DFT results

reaction of H<sub>3</sub>O⁺(aq) with the Al<sub>2</sub>O<sub>3</sub> model cluster Al(OH)F(H<sub>2</sub>O)-OAl(OH)<sub>2</sub>(H<sub>2</sub>O) that hydrolyzes the Al–O bond, with 3 extra water molecules treated explicitly, 1 mol L⁻¹ etchant, via hydrolysis / ωB97M-V/SMD//B3LYP-D4 (remark: this method missed its lab check; includes the metal's uptake of water; the metal may hold too few waters; forms with a further bridge, which can be much lower, were left out) / ΔG of the reactant complex vs. separated reactants (25 °C): -59.2 kJ/mol / free energy barrier to Al–O bond breaking measured from the isolated reactants at 25 °C: 3.7 kJ/mol / Gibbs free energy change from the separated reactants to the product complex at 25 °C: -11.7 kJ/mol
reaction in which OH⁻ cleaves the Zr–N bond of Zr(OH)<sub>3</sub>-NH<sub>2</sub>, a model fragment of an oxidised zirconium nitride surface, in an aqueous medium, with 3 extra water molecules treated explicitly, 1 mol L⁻¹ etchant, via hydrolysis / r²SCAN-D4/SMD//B3LYP-D4 (remark: this method missed its lab check; includes the metal's uptake of water; the metal may hold too few waters) / ΔG of the reactant complex vs. separated reactants (25 °C): -117.3 kJ/mol / free energy barrier to Zr–N bond breaking measured from the isolated reactants at 25 °C: -81.4 kJ/mol / Gibbs free energy change from the separated reactants to the product complex at 25 °C: -108.7 kJ/mol
H<sub>3</sub>O⁺-assisted Si–O scission of Si(NH<sub>2</sub>)<sub>3</sub>-OSiH<sub>3</sub> (SiON cluster model) by HF in water, 3 more waters included explicitly, 1 mol dm⁻³ etchant with its components already associated, proceeds associatively / LC-ωPBE-D3(BJ)/SMD//B3LYP-D4 (remark: this method missed its lab check) / ΔG of the reactant complex vs. separated reactants (25 °C): -34.7 kJ/mol / Gibbs free energy of the first transition state (Si-F bond formation and 2 H transfers) relative to the separated reactants at 25 °C: -20.7 kJ/mol / ΔG of the first intermediate (adduct) vs. separated reactants at 25 °C: -65.7 kJ/mol / G(INT2, adduct) − G(separated reactants) at 25 °C: -114.4 kJ/mol / ΔG(TS3, Si–O formation) vs. separated reactants at 25 °C: -76.2 kJ/mol / Int3 adduct free energy vs. free reactants (25 °C): -108.4 kJ/mol
hydrolytic Ge–Ge scission of GeH(SiH<sub>3</sub>)<sub>2</sub>-GeH<sub>3</sub>, a cluster model for SiGe, in water, direct pathway with no adduct intermediate, in pure water, 3 extra water molecules treated explicitly / r²SCAN-D4/SMD//B3LYP-D4 (remark: this method missed its lab check) / ΔG of the reactant complex vs. separated reactants (25 °C): 20.0 kJ/mol / free energy of activation for step 1 (Ge-Ge bond rupture with Ge-O bond formation) relative to the separate reactants at 25 °C: 181.8 kJ/mol / Gibbs free energy change from the separated reactants to the bond-cleaved intermediate bearing a new group on the central atom at 25 °C: 170.5 kJ/mol / Gibbs free energy change from the separated reactants to the product complex at 25 °C: 51.1 kJ/mol
reaction of the OH⁻ anion with YCl<sub>2</sub>(H<sub>2</sub>O)–OY(OH)<sub>2</sub>(H<sub>2</sub>O) (model compound for Y<sub>2</sub>O<sub>3</sub>) that cleaves the Y–O linkage in water, with 3 extra water molecules treated explicitly, 1 mol L⁻¹ etchant, via hydrolysis / r²SCAN-D4/SMD//B3LYP-D4 (remark: this method missed its lab check; includes the metal's uptake of water; the metal may hold too few waters; forms with a further bridge, which can be much lower, were left out) / ΔG of the reactant complex vs. separated reactants (25 °C): -91.1 kJ/mol / Gibbs free energy change from the separated reactants to the product complex at 25 °C: -43.3 kJ/mol
the aqueous cleavage of the Si-O bond of Si(OSiH3)3-OH (a cluster model of SiO2) by HF, 3 further explicit waters, etchant at 1 mol/L, associative path / ωB97M-V/C-PCM//B3LYP-D4 (remark: this method missed its lab check) / ΔG of the reactant complex vs. separated reactants (25 °C): 25.9 kJ/mol / Gibbs free energy of the first transition state (Si-F bond formation and 2 H transfers) relative to the separated reactants at 25 °C: 67.4 kJ/mol / ΔG of the first intermediate (adduct) vs. separated reactants at 25 °C: 59.6 kJ/mol / free energy of the second transition state (2 hydrogen transfers) with respect to the isolated reactants at 25 °C: 65.1 kJ/mol / G(INT2, adduct) − G(separated reactants) at 25 °C: 28.9 kJ/mol / relative Gibbs energy of TS3 (Si-O scission, 25 °C, separated reactants = 0): 39.7 kJ/mol
attack of HCl(aq) that breaks the Si–N bond of Si(NHSiH<sub>3</sub>)<sub>2</sub>F-NHSiH<sub>3</sub> (a cluster representing silicon nitride), 3 more waters included explicitly, 1 mol dm⁻³ etchant with its components already associated, proceeds associatively / ωB97M-V/SMD//B3LYP-D4 (remark: this method missed its lab check) / ΔG of the reactant complex vs. separated reactants (25 °C): 26.7 kJ/mol / Gibbs free energy of the first transition state (Si-Cl bond formation) relative to the separated reactants at 25 °C: 32.0 kJ/mol / G<sub>rel</sub> of the intermediate (adduct, 25 °C, separated reactants as reference): 22.7 kJ/mol / Gibbs free energy of TS2 (Si–N bond cleavage) relative to the separated reactants at 25 °C: 48.3 kJ/mol / Gibbs free energy change from the separated reactants to the product complex at 25 °C: 4.2 kJ/mol
Si-C cleavage by HF(aq) in Si(OH)<sub>3</sub>-CH<sub>2</sub>CH<sub>2</sub>SiH<sub>3</sub> (cluster model for SiC or SiCO), 3 extra explicit H2O, [etchant] = 1 M, associative pathway / ωB97M-V/C-PCM//B3LYP-D4 (remark: this method missed its lab check) / ΔG of the reactant complex vs. separated reactants (25 °C): 21.0 kJ/mol / Gibbs free energy of the first transition state (Si-F bond formation and H transfer) relative to the separated reactants at 25 °C: 82.4 kJ/mol / G<sub>rel</sub> of the intermediate (adduct, 25 °C, separated reactants as reference): 71.0 kJ/mol / ΔG‡ of TS2 for Si–C cleavage with 2 H transfers at 25 °C, measured from the separated reactants: 168.2 kJ/mol / Gibbs free energy change from the separated reactants to the product complex at 25 °C: -95.1 kJ/mol
the aqueous oxidation of the Si-H bond of Si(SiH3)2F-H (a cluster model of silicon) by H2O2, 3 further explicit waters, etchant at 1 mol/L, multistep oxidation / ωB97M-V/SMD//B3LYP-D4 (remark: this method missed its lab check) / ΔG of the reactant complex vs. separated reactants (25 °C): 20.6 kJ/mol / G<sub>rel</sub> of the intermediate (adduct, 25 °C, separated reactants as reference): 40.2 kJ/mol / relative Gibbs energy of TS2 at 25 °C (forming H–O, breaking Si–H and O–O, separated reactants = 0): 105.2 kJ/mol / Gibbs free energy change from the separated reactants to the product complex at 25 °C: -417.6 kJ/mol
the aqueous cleavage of the Si-N bond of Si(CH3)3-NHSiH3 (a cluster model of SiCN) by HF, 3 further explicit waters, etchant at 1 mol/L, associative path / PBE0-D3(BJ)/SMD//B3LYP-D4 (remark: this method missed its lab check) / ΔG of the reactant complex vs. separated reactants (25 °C): 16.4 kJ/mol / Gibbs free energy of the first transition state (Si-F bond formation) relative to the separated reactants at 25 °C: 48.3 kJ/mol / G<sub>rel</sub> of the intermediate (adduct, 25 °C, separated reactants as reference): 12.7 kJ/mol / Gibbs free energy of TS2 (Si–N bond cleavage) relative to the separated reactants at 25 °C: 14.0 kJ/mol / Gibbs free energy change from the separated reactants to the product complex at 25 °C: -23.8 kJ/mol
the aqueous oxidation of the Ge-H bond of GeH(GeH3)2-H (a cluster model of germanium) by H2O2, 6 further explicit waters, etchant at 1 mol/L, one-step oxidation / ωB97M-V/C-PCM//B3LYP-D4 (remark: this method missed its lab check) / ΔG of the reactant complex vs. separated reactants (25 °C): 48.3 kJ/mol / Gibbs free energy change from the separated reactants to the product complex at 25 °C: -329.2 kJ/mol
Si-O acid hydrolysis step in PSG wet etching by aqueous H<sub>3</sub>O⁺ (cluster model SiF<sub>3</sub>-OPO(OH)<sub>2</sub>), 3 extra explicit H2O, [etchant] = 1 M, associative pathway / ωB97M-V/C-PCM//B3LYP-D4 (remark: this method missed its lab check; probably too high, as the hydronium must stay beside the bond) / ΔG of the reactant complex vs. separated reactants (25 °C): 20.6 kJ/mol / Gibbs free energy of the first transition state (Si-O bond formation) relative to the separated reactants at 25 °C: 37.9 kJ/mol / ΔG of the first intermediate (adduct) vs. separated reactants at 25 °C: 25.3 kJ/mol / G(INT2, adduct) − G(separated reactants) at 25 °C: 7.5 kJ/mol / Gibbs energy ΔG at 25 °C of transition state 3 (silicon–oxygen bond cleavage accompanied by hydrogen transfer) referenced to infinitely separated reactants: 33.6 kJ/mol / Gibbs free energy change from the separated reactants to the product complex at 25 °C: 17.1 kJ/mol
aqueous Si etch reaction in which HF aided by acetic acid cleaves the Si-Si bond of the model cluster Si(OH)<sub>3</sub>-SiH<sub>3</sub>, 3 more waters included explicitly, 1 mol dm⁻³ etchant with its components already associated, proceeds associatively / r²SCAN-D4/SMD//B3LYP-D4 (remark: this method missed its lab check) / ΔG of the reactant complex vs. separated reactants (25 °C): 10.0 kJ/mol / Gibbs free energy of the first transition state (Si-F bond formation) relative to the separated reactants at 25 °C: 43.0 kJ/mol / G<sub>rel</sub> of the intermediate (adduct, 25 °C, separated reactants as reference): 31.1 kJ/mol / Gibbs free energy of TS2 (Si–Si cleavage and H transfer) relative to the separated reactants at 25 °C: 67.2 kJ/mol / Gibbs free energy change from the separated reactants to the product complex at 25 °C: -114.7 kJ/mol
cleavage of the SiF-Si bond beneath the dimer of the H-capped Si9 cage model of Si(100) by HF<sub>2</sub>⁻ in water, 3 extra explicit H2O, [etchant] = 1 M, associative pathway / r²SCAN-D4/SMD//B3LYP-D4 (remark: this method missed its lab check) / ΔG of the reactant complex vs. separated reactants (25 °C): 26.1 kJ/mol / Gibbs free energy of the first transition state (Si-F bond formation) relative to the separated reactants at 25 °C: 42.8 kJ/mol / ΔG of the first intermediate (adduct) vs. separated reactants at 25 °C: 25.2 kJ/mol / Gibbs energy of the 2nd intermediate with respect to the infinitely separated reactants at 25 °C (bond ruptured, new group attached to the centre): 60.9 kJ/mol / Gibbs free energy change ΔG from the free reactants to the 3rd intermediate (bond broken, central atom bearing a new group) at 25 °C: 46.9 kJ/mol / Gibbs free energy change from the separated reactants to the product complex at 25 °C: -91.0 kJ/mol
Si-N bond breaking in silicon nitride (modeled by the cluster Si(NH<sub>2</sub>)<sub>2</sub>(OH)-NHSiH<sub>3</sub>) by an aqueous etchant of HF plus H<sub>3</sub>PO<sub>4</sub>, 3 more waters included explicitly, 1 mol dm⁻³ etchant with its components already associated, proceeds associatively / r²SCAN-D4/SMD//B3LYP-D4 (remark: this method missed its lab check) / ΔG of the reactant complex vs. separated reactants (25 °C): -5.4 kJ/mol / ΔG of the first intermediate (adduct) vs. separated reactants at 25 °C: -87.4 kJ/mol / Gibbs energy of the Si–O bond-forming transition state (TS2) at 25 °C measured from the reactants at infinite separation: -55.0 kJ/mol / G(INT2, adduct) − G(separated reactants) at 25 °C: -71.8 kJ/mol / Int3 adduct free energy vs. free reactants (25 °C): -110.9 kJ/mol / Gibbs free energy of the fourth transition state (Si-N bond cleavage) relative to the separated reactants at 25 °C: -88.3 kJ/mol
HF<sub>2</sub>⁻-induced Si–H bond rupture in Si(SiH<sub>3</sub>)(OH)<sub>2</sub>-H (a molecular model of silicon) in aqueous media, 3 extra explicit H2O, [etchant] = 1 M, associative pathway / ωB97M-V/SMD//B3LYP-D4 (remark: this method missed its lab check) / ΔG of the reactant complex vs. separated reactants (25 °C): 8.6 kJ/mol / Gibbs free energy of the first transition state (Si-F bond formation) relative to the separated reactants at 25 °C: 49.1 kJ/mol / G<sub>rel</sub> of the intermediate (adduct, 25 °C, separated reactants as reference): 23.5 kJ/mol / ΔG(separated reactants → TS2) for Si–H bond cleavage with transfer of H at 25 °C: 46.9 kJ/mol / Gibbs free energy change from the separated reactants to the product complex at 25 °C: -86.8 kJ/mol
reaction of H<sub>3</sub>PO<sub>4</sub> with Ge(SiH<sub>3</sub>)(OH)<sub>2</sub>–SiH<sub>3</sub> (model compound for SiGe) that cleaves the Ge–Si linkage in aqueous solution, explicit solvation by 3 extra waters, 1 molar etchant, direct channel, not via an adduct / PBE0-D3(BJ)/SMD//B3LYP-D4 (remark: this method missed its lab check) / ΔG of the reactant complex vs. separated reactants (25 °C): 6.1 kJ/mol / Gibbs free energy change from the separated reactants to the bond-cleaved intermediate bearing a new group on the central atom at 25 °C: 141.8 kJ/mol / free energy of the second transition state (2 hydrogen transfers) with respect to the isolated reactants at 25 °C: 144.2 kJ/mol / Gibbs free energy change from the separated reactants to the product complex at 25 °C: -1.5 kJ/mol
the aqueous cleavage of the Hf-O bond of Hf(OH)3-OTi(OH)3 (a cluster model of doped or mixed HfO2) by HF, 3 further explicit waters, etchant at 1 mol/L, a path on which the metal first binds the new group / PBE0-D3(BJ)/SMD//B3LYP-D4 (remark: this method missed its lab check; includes the metal's uptake of water; the metal may hold too few waters; forms with a further bridge, which can be much lower, were left out) / ΔG of the reactant complex vs. separated reactants (25 °C): -47.0 kJ/mol / Gibbs free energy of the first transition state (Hf-F bond formation) relative to the separated reactants at 25 °C: -9.3 kJ/mol / free-energy difference at 25 °C (first intermediate, with the bond intact and a non-water entering group attached to the metal, minus separated reactants): -82.6 kJ/mol / ΔG of TS2 vs. separated reactants (H transfer, 25 °C): -39.1 kJ/mol / Gibbs free energy of the second intermediate (bond intact, new non-water ligand on the metal) relative to the separated reactants at 25 °C: -59.2 kJ/mol / relative Gibbs energy of TS3 (Hf-O scission, 25 °C, separated reactants = 0): -19.0 kJ/mol
aqueous cleavage of the Ga-O bond of Ga(OH)2(H2O)-OGa(OH)2(H2O) (a cluster model of Ga2O3) by oxalic acid, plus 3 explicit H2O, etchant conc. 1 M, route beginning with attachment of the incoming group to the metal / ωB97M-V/SMD//B3LYP-D4 (remark: this method missed its lab check; includes the metal's uptake of water; the metal may hold too few waters; forms with a further bridge, which can be much lower, were left out) / ΔG of the reactant complex vs. separated reactants (25 °C): -6.2 kJ/mol / Gibbs free energy of the first transition state (Ga-O bond formation) relative to the separated reactants at 25 °C: 8.9 kJ/mol / free-energy difference at 25 °C (first intermediate, with the bond intact and a non-water entering group attached to the metal, minus separated reactants): -25.1 kJ/mol / Gibbs free energy of the second intermediate (bond intact, new non-water ligand on the metal) relative to the separated reactants at 25 °C: -82.2 kJ/mol / Gibbs energy ΔG at 25 °C of transition state 3 (gallium–oxygen bond cleavage accompanied by hydrogen transfer) referenced to infinitely separated reactants: -21.6 kJ/mol / Gibbs free energy change from the separated reactants to the product complex at 25 °C: -53.3 kJ/mol
aqueous Si-Si bond oxidation with H<sub>2</sub>O<sub>2</sub> as the oxidant in the Si(GeH<sub>3</sub>)(SiH<sub>3</sub>)(OH)-SiH<sub>3</sub> cluster used to model SiGe, extra explicit H2O: 3, etchant: 1 mol/L, reaction type: multistep oxidation / ωB97M-V/C-PCM//B3LYP-D4 (remark: this method missed its lab check) / ΔG of the reactant complex vs. separated reactants (25 °C): 26.2 kJ/mol / G<sub>rel</sub> of the intermediate (adduct, 25 °C, separated reactants as reference): 78.2 kJ/mol / free energy of the second transition state (formation of the Si-O bond, cleavage of the Si-Si and O-O bonds and 2 hydrogen transfers) with respect to the isolated reactants at 25 °C: 113.5 kJ/mol / Gibbs free energy change from the separated reactants to the product complex at 25 °C: -504.3 kJ/mol
F⁻-mediated splitting of Si(GeH<sub>3</sub>)<sub>2</sub>(OH)-GeH<sub>3</sub> (SiGe model cluster) at its Si–Ge bond under aqueous conditions, 3 extra explicit H2O, [etchant] = 1 M, associative pathway / PBE0-D3(BJ)/SMD//B3LYP-D4 (remark: this method missed its lab check) / ΔG of the reactant complex vs. separated reactants (25 °C): 17.7 kJ/mol / Gibbs free energy of the first transition state (Si-F bond formation) relative to the separated reactants at 25 °C: 53.8 kJ/mol / ΔG of the first intermediate (adduct) vs. separated reactants at 25 °C: 38.0 kJ/mol / Gibbs energy of the 2nd intermediate with respect to the infinitely separated reactants at 25 °C (bond ruptured, new group attached to the centre): 48.9 kJ/mol / Gibbs energy ΔG of transition state 3 (hydrogen transfer step) with respect to infinitely separated reactants at 25 °C: 45.7 kJ/mol / Gibbs free energy change from the separated reactants to the product complex at 25 °C: -24.3 kJ/mol
reaction of HF with Si(OSiH<sub>3</sub>)<sub>2</sub>(OH)–OH (model compound for SiO<sub>2</sub>) that cleaves the Si–O linkage in aqueous solution, 3 extra explicit H2O, [etchant] = 1 M, associative pathway / ωB97M-V/SMD//B3LYP-D4 (remark: this method missed its lab check) / ΔG of the reactant complex vs. separated reactants (25 °C): 18.9 kJ/mol / Gibbs free energy of the first transition state (Si-F bond formation and H transfer) relative to the separated reactants at 25 °C: 55.4 kJ/mol / ΔG of the first intermediate (adduct) vs. separated reactants at 25 °C: 44.5 kJ/mol / free energy of the second transition state (2 hydrogen transfers) with respect to the isolated reactants at 25 °C: 54.8 kJ/mol / G(INT2, adduct) − G(separated reactants) at 25 °C: 22.0 kJ/mol / relative Gibbs energy of TS3 (Si-O scission, 25 °C, separated reactants = 0): 33.7 kJ/mol
oxidative attack of HO<sub>2</sub>⁻ on the Si–Si bond of the Si(OH)<sub>3</sub>–SiH<sub>2</sub>OH cluster model of Si in water, extra explicit H2O: 3, etchant: 1 mol/L, reaction type: multistep oxidation / PBE0-D3(BJ)/SMD//B3LYP-D4 (remark: this method missed its lab check) / ΔG of the reactant complex vs. separated reactants (25 °C): -21.3 kJ/mol / ΔG for forming the first intermediate from the separated reactants at 25 °C, prior to bond cleavage: -8.6 kJ/mol / Gibbs energy of the second transition state relative to the separated reactants (Si-O forms and Si-O breaks, 25 °C): 11.1 kJ/mol / G(INT2, adduct) − G(separated reactants) at 25 °C: -2.8 kJ/mol / Gibbs energy of the third transition state relative to the separated reactants (Si-O forms, Si-Si breaks, O-O breaks and H transfer, 25 °C): 8.4 kJ/mol / Gibbs free energy change from the separated reactants to the product complex at 25 °C: -583.2 kJ/mol
aqueous cleavage of the Si-Si bond of SiH3-SiH3 (a cluster model of silicon) by water (helped by HF), explicit solvation by 3 extra waters, 1 molar etchant, direct channel, not via an adduct / DLPNO-CCSD(T)/CBS//B3LYP-D4 plus ωB97M-V/SMD solvation (remark: this method missed its lab check) / ΔG of the reactant complex vs. separated reactants (25 °C): 30.5 kJ/mol / free-energy barrier from the separated reactants for Si–O bond formation and Si–Si bond cleavage with 5 hydrogen transfers at 25 °C: 152.8 kJ/mol / Gibbs free energy change from the separated reactants to the product complex at 25 °C: -41.5 kJ/mol
reaction of Ti(OH)<sub>3</sub>-NHTi(OH)<sub>3</sub> (a model cluster for the oxidized titanium nitride surface) with H<sub>2</sub>O<sub>2</sub> in water that breaks the Ti–N bond without O–O cleavage, plus 3 explicit H2O, etchant conc. 1 M, route beginning with attachment of the incoming group to the metal / LC-ωPBE-D3(BJ)/SMD//B3LYP-D4 (remark: this method missed its lab check; includes the metal's uptake of water; the metal may hold too few waters; forms with a further bridge, which can be much lower, were left out) / ΔG of the reactant complex vs. separated reactants (25 °C): -7.1 kJ/mol / Gibbs free energy of the first transition state (Ti-O bond formation) relative to the separated reactants at 25 °C: 4.2 kJ/mol / free-energy difference at 25 °C (first intermediate, with the bond intact and a non-water entering group attached to the metal, minus separated reactants): -7.5 kJ/mol / ΔG of TS2 vs. separated reactants (H transfer, 25 °C): 10.3 kJ/mol / Gibbs free energy of the second intermediate (bond intact, new non-water ligand on the metal) relative to the separated reactants at 25 °C: -8.4 kJ/mol / free energy of intermediate 3 with respect to the isolated reactants at 25 °C (bond not yet cleaved, metal bearing a new group other than water): -56.5 kJ/mol
Ge-Ge bond cleavage in GeH<sub>2</sub>F-GeH<sub>3</sub> (a cluster model of germanium) by HF<sub>2</sub>⁻ in aqueous solution, 3 extra explicit H2O, [etchant] = 1 M, associative pathway / LC-ωPBE-D3(BJ)/SMD//B3LYP-D4 (remark: this method missed its lab check) / ΔG of the reactant complex vs. separated reactants (25 °C): 30.8 kJ/mol / ΔG of the first intermediate (adduct) vs. separated reactants at 25 °C: 31.3 kJ/mol / Gibbs energy of the second transition state relative to the separated reactants (Ge-F forms, Ge-Ge breaks and H transfer, 25 °C): 151.2 kJ/mol / Gibbs energy of the 2nd intermediate with respect to the infinitely separated reactants at 25 °C (bond ruptured, new group attached to the centre): 138.8 kJ/mol / Gibbs energy ΔG of transition state 3 (hydrogen transfer step) with respect to infinitely separated reactants at 25 °C: 135.7 kJ/mol / Gibbs free energy change from the separated reactants to the product complex at 25 °C: 6.3 kJ/mol
the aqueous cleavage of the Si-O bond of Si(OH)-O at a corner of the prism Si6O9, on the edge between its two triangles, whose other corners bear H (a cluster model of SiO2) by HF, 3 further explicit waters, etchant at 1 mol/L, associative path / ωB97M-V/SMD//B3LYP-D4 (remark: this method missed its lab check) / ΔG of the reactant complex vs. separated reactants (25 °C): 25.2 kJ/mol / Gibbs free energy of the first transition state (Si-F bond formation) relative to the separated reactants at 25 °C: 47.6 kJ/mol / ΔG of the first intermediate (adduct) vs. separated reactants at 25 °C: 42.9 kJ/mol / free energy of the second transition state (2 hydrogen transfers) with respect to the isolated reactants at 25 °C: 60.2 kJ/mol / G(INT2, adduct) − G(separated reactants) at 25 °C: 56.1 kJ/mol / relative Gibbs energy of TS3 (Si-O scission, 25 °C, separated reactants = 0): 60.1 kJ/mol
attack of two HF molecules in water that cleaves the Si–O bond of Si(OH)<sub>2</sub>F-OSi(OH)<sub>3</sub> (a molecular model of SiO<sub>2</sub>), 3 more waters included explicitly, 1 mol dm⁻³ etchant with its components already associated, proceeds associatively / r²SCAN-D4/SMD//B3LYP-D4 (remark: this method missed its lab check) / ΔG of the reactant complex vs. separated reactants (25 °C): 9.4 kJ/mol / Gibbs free energy of the first transition state (Si-F bond formation and H transfer) relative to the separated reactants at 25 °C: 30.2 kJ/mol / ΔG of the first intermediate (adduct) vs. separated reactants at 25 °C: 11.9 kJ/mol / ΔG of TS2 vs. separated reactants (H transfer, 25 °C): 25.4 kJ/mol / G(INT2, adduct) − G(separated reactants) at 25 °C: 26.4 kJ/mol / Gibbs free energy change from the separated reactants to the product complex at 25 °C: -4.0 kJ/mol
aqueous silicon oxynitride etch step in which water breaks the Si-N bond of the model cluster Si(OSiH<sub>3</sub>)<sub>2</sub>(OH)-NHSiH<sub>3</sub> with the help of H<sub>3</sub>PO<sub>4</sub>, 3 extra explicit H2O, [etchant] = 1 M, associative pathway / LC-ωPBE-D3(BJ)/SMD//B3LYP-D4 (remark: this method missed its lab check) / ΔG of the reactant complex vs. separated reactants (25 °C): 35.7 kJ/mol / Gibbs free energy of the first transition state (Si-O bond formation) relative to the separated reactants at 25 °C: 56.4 kJ/mol / ΔG of the first intermediate (adduct) vs. separated reactants at 25 °C: 32.9 kJ/mol / G(INT2, adduct) − G(separated reactants) at 25 °C: 31.6 kJ/mol / Gibbs free energy change from the separated reactants to the product complex at 25 °C: -29.0 kJ/mol
aqueous-phase H<sub>2</sub>O<sub>2</sub> oxidation of the SiH<sub>2</sub>F-SiH<sub>3</sub> cluster model of Si at its Si-Si bond, extra explicit H2O: 3, etchant: 1 mol/L, reaction type: multistep oxidation / DLPNO-CCSD(T)/CBS//B3LYP-D4 plus ωB97M-V/SMD solvation (remark: this method missed its lab check) / ΔG of the reactant complex vs. separated reactants (25 °C): 29.6 kJ/mol / Gibbs free energy of the first transition state (Si-O bond formation and 2 H transfers) relative to the separated reactants at 25 °C: 66.4 kJ/mol / G<sub>rel</sub> of the intermediate (adduct, 25 °C, separated reactants as reference): 54.1 kJ/mol / Gibbs energy of the second transition state relative to the separated reactants (2 Si-O bonds form, Si-Si breaks, O-O breaks and 2 H transfers, 25 °C): 97.9 kJ/mol / Gibbs free energy change from the separated reactants to the product complex at 25 °C: -513.9 kJ/mol
the aqueous cleavage of the Si-H bond of SiH(SiH3)2-H (a cluster model of silicon) by two HF, 3 further explicit waters, etchant at 1 mol/L, its parts already together, associative path / LC-ωPBE-D3(BJ)/SMD//B3LYP-D4 (remark: this method missed its lab check) / ΔG of the reactant complex vs. separated reactants (25 °C): 30.7 kJ/mol / Gibbs free energy of the first transition state (Si-F bond formation and 4 H transfers) relative to the separated reactants at 25 °C: 94.6 kJ/mol / G<sub>rel</sub> of the intermediate (adduct, 25 °C, separated reactants as reference): 94.7 kJ/mol / Gibbs free energy change from the separated reactants to the product complex at 25 °C: -19.0 kJ/mol
silicon nitride wet-etch step in which aqueous H<sub>3</sub>O⁺ breaks the Si-N bond of the model cluster SiF<sub>3</sub>-NHSiH<sub>3</sub> by acid hydrolysis, 3 extra explicit H2O, [etchant] = 1 M, associative pathway / PBE0-D3(BJ)/SMD//B3LYP-D4 (remark: this method missed its lab check; probably too high, as the hydronium must stay beside the bond) / ΔG of the reactant complex vs. separated reactants (25 °C): 33.1 kJ/mol / Gibbs free energy of the first transition state (Si-O bond formation) relative to the separated reactants at 25 °C: 54.7 kJ/mol / ΔG of the first intermediate (adduct) vs. separated reactants at 25 °C: 46.0 kJ/mol / free energy of the second transition state (2 hydrogen transfers) with respect to the isolated reactants at 25 °C: 45.9 kJ/mol / Gibbs free energy change from the separated reactants to the product complex at 25 °C: -22.7 kJ/mol